DFT results

HSE06 ΔSCF on r2SCAN+rVV10 geometries run on SiO2 (amorphous, dried, strained and exposed Si, free OH: 1.4/nm²), C atom (bonded to H, 2 C and Ru; one of 9 alike) of intact adsorbed (benzene)(1,3-cyclohexadiene)ruthenium, coverage 0.69 per nm² (remark: not checked against measurements; one small patch, and a learned potential made the glass; the surface is metastable, as it has a lower form) finished: core-level C 1s binding-energy shift (relative to C bonded to H, 2 C and Ru in gaseous Ru(C6H6)(chd), a mean over 9 such atoms) = 2.23 eV
r2SCAN ΔSCF on r2SCAN+rVV10 geometries run on am-HfO2 with a surface OH concentration of 6.7 per nm², C atom (bonded to 3 H and C; the higher in binding energy of 2 such) of intact adsorbed iPrOH, coverage 0.84 per nm² (remark: not checked against measurements; one small patch, and a learned potential made the glass) finished: core-level C 1s binding-energy shift (relative to C bonded to 3 H and C in gaseous iPrOH, 1.52 Å from its heavy neighbour) = -0.85 eV, initial-state part of the C 1s shift (relative to C bonded to 3 H and C in gaseous iPrOH, 1.52 Å from its heavy neighbour) = 0.41 eV, final-state (screening) part of the C 1s shift (relative to C bonded to 3 H and C in gaseous iPrOH, 1.52 Å from its heavy neighbour) = -1.26 eV